Task: estimate the GFN1-xTB (tight binding) result for As replacing Si (next to 1 C) in monoclinic CSi2 (C2/m, #12) (6.25% As doping) (remark: doubtful: this method may have relaxed the cell to another structure than the given one).
Answer: DOS within ~0.4 eV of EF 0.165 states/eV per atom